DFT results

Compound  Space group  System  Functional  Remark  Result
CuHg3GaTe5  No. 20  -  hybrid DFT (HSE06)  -  calculated min. direct gap 0.44 eV
Tl5IBr8  No. 82  -  r2SCAN+rVV10  -  bulk elastic modulus 16 GPa
Zr4BeB7  No. 191  (10-11)-oriented surface  DFT (r2SCAN)  -  work function 3.98 eV
Ni3Ge  No. 194  spin-orbit: if heavy  DFT (r2SCAN)  -  r2SCAN square-wire resistivity ρ (w = 8 nm, T = 300 K, any SOC correction included) 12.7 micro-ohm cm
ThTc3C  Pm-3m  -  r2SCAN+rVV10  -  bulk elastic modulus 223 GPa
Fe2Rh3Sn  Cmmm  -  DFT (r2SCAN)  -  modulus of rigidity 79 GPa; tensile modulus 211 GPa
InPa3N6  Cmc21  -  G0W0 with the Bethe-Salpeter equation (from r2SCAN)  estimated for the indirect exciton, with the direct one at 2.85 eV  calculated optical energy gap from BSE on top of G0W0 2.73 eV
In4S3  No. 58  temperature: 300  derived from AMSET without the carriers' screening of phonons (r2SCAN's bands fitted to HSE06's, with spin-orbit coupling), and from the phonons' Boltzmann equation (r2SCAN)  -  ZT at optimal n-type doping (T = 300 K, calculated κ_L) 0.12
Bi4As4O11S  No. 1  -  DD-RSH-CAM with spin-orbit coupling  -  calculated DD-RSH-CAM minimum direct gap minus fundamental gap 0.05 eV
Ag2CuTaS4  No. 111  -  hybrid DFT (HSE06)  -  formation energy -0.67 eV per atom
TlYSiO4  No. 62  -  DFT (r2SCAN)  -  V/N 14.7 Å³ per atom
ThCr2Si2-type ScCo2Si2  -  (105)-oriented surface, nonmagnetic calculation  DFT (PBEsol)  -  E_surf 2.16 J/m²
CeHfTaO6  P312  -  hybrid DFT (HSE06)  -  formation energy -3.42 eV per atom
Pt2Ag2B  No. 194  -  DFT (r2SCAN)  -  calculated bandgap 0.00 eV
BaCu2Se2  I4/mmm  -  PBEsol, with HSE06's band energies  -  percentage of n-type resistivity due to acoustic-phonon scattering, rounded to the nearest 5% 0.00 %; electron momentum relaxation time 17 fs; electron mobility μ_e along the most favorable axis, from full electron–phonon matrix elements 120 cm2/V·s; absolute value of the Seebeck coefficient S at n = 10¹⁸ cm⁻³ (n-type, same model) 400 μV/K; electron density-of-states effective mass (HSE06) 0.61 mₑ; in-plane (basal) mobility of electrons in a uniaxial crystal 120 cm2/V·s
Nb2CN  No. 141  -  DFT (r2SCAN)  -  volumetric mass density 7.97 g/cm3; E_hull (compound itself excluded from the hull) 91 meV atom⁻¹; cohesive energy (E_coh) 7.22 eV per atom; DOS at the Fermi level 0.43 per eV per atom
Pt2B  No. 136  -  hybrid DFT (HSE06)  -  calculated bandgap 0.00 eV
Cu3Au3Nb2Se8  No. 160  temperature: 600, bands: hse06, carriers: holes, doping: 19  AMSET without the carriers' screening of phonons (r2SCAN's bands fitted to HSE06's, with spin-orbit coupling)  -  Seebeck coefficient calculated with AMSET at 600 K and a hole concentration of 10¹⁹ cm⁻³ 484 μV/K; AMSET-calculated p-type power factor maximized over carrier concentration at 600 K 33.1 μW/(cm K²); doping-optimised p-type AMSET power factor along the most favourable axis at 600 K 35.9 μW/(cm K²); AMSET peak σS² along the most favorable axis divided by σS² along the least favorable axis at equal p-type doping and 600 K 1.3; figure of merit zT at 600 K and optimal hole doping, using an assumed value of κ_l 1.21
MgCd2S3  No. 36  -  DFT (r2SCAN)  -  volumetric mass density 3.91 g/cm3; E_hull (compound itself excluded from the hull) 8 meV atom⁻¹; cohesive energy (E_coh) 3.21 eV per atom
Sr2OBr2  Ibam  -  G0W0 with spin-orbit coupling  -  calculated bandgap 5.50 eV
Co5Ni7  Cmmm  (010) surface  DFT (r2SCAN)  -  work function 4.56 eV
Cs2SnP2  No. 72  -  r2SCAN+rVV10  -  V/N 36.6 Å³ per atom
Fe2Ga  No. 139  element: Fe  DFT (r2SCAN)  -  range of ⁵⁷Fe Mössbauer isomer shifts across sites 0.00 mm/s; line separation of the ⁵⁷Fe quadrupole doublet 0.16 mm/s
KBeAlAsP  Imm2  temperature: 300  Boltzmann equation in PET-MAD, on a structure that the potential relaxed and DFT didn't  -  coherence fraction κ_C/κ_L at 300 K (MLIP, BTE) 2.44 %; τ_4ph⁻¹/τ_tot⁻¹ for heat-carrying phonons at T = 300 K (machine-learned potential, Boltzmann equation) 18.0 %; MFP below which phonons contribute 50% of κ_lat at 300 K (ML potential, BTE) 20.8 nm; lattice thermal conductivity along the a axis at 300 K from the Boltzmann transport equation with a machine learning interatomic potential 5.14 W m⁻¹ K⁻¹; lattice thermal conductivity κ_b at 300 K from BTE calculations with an ML potential 5.82 W m⁻¹ K⁻¹; phonon thermal conductivity along the c axis at 300 K from the BTE with an ML potential 1.59 W m⁻¹ K⁻¹